Compound & Symmetry & Case & Theory & Result \\
\hline
NaSb₃O₄Br₂ & Amm2 & - & DFT (PBEsol) & lowest zone-center optical phonon frequency (negative if imaginary) 72.97 cm^-1; average high-frequency dielectric constant 6.211; static refractive index n(0) averaged over directions 2.492 \\
Y₃Ni₄As₄ & Immm & - & DFT (PBEsol) & lowest zone-center optical phonon frequency (negative if imaginary) 58.28 cm^-1 \\
Ni₄BPb & P4/mmm & - & DFT (PBEsol) & lowest zone-center optical phonon frequency (negative if imaginary) 83.88 cm^-1 \\
hcp Cu & - & under biaxial strain of +1.5% in the (0001) plane & MACE-MPA-0 (machine-learned potential) & lowest zone-center optical phonon frequency (negative if imaginary) 109.4 cm^-1 \\
Mn₄PdPt & Amm2 & - & MACE-MPA-0 (machine-learned potential) & lowest zone-center optical phonon frequency (negative if imaginary) 74.25 cm^-1 \\
Si₂GeSn & Pmm2 & ε_biax = +4.5% in the (001) plane, all other strains zero & GFN1-xTB (tight binding) & lowest zone-center optical phonon frequency (negative if imaginary) 75.60 cm^-1 \\
Ba₅Si & P4/mmm & - & PET-OMat-S (machine-learned potential) & lowest zone-center optical phonon frequency (negative if imaginary) 26.93 cm^-1 \\
TaFeRh₆ & P4/mmm & - & SevenNet-l3i5 (machine-learned potential) & lowest zone-center optical phonon frequency (negative if imaginary) 68.80 cm^-1 \\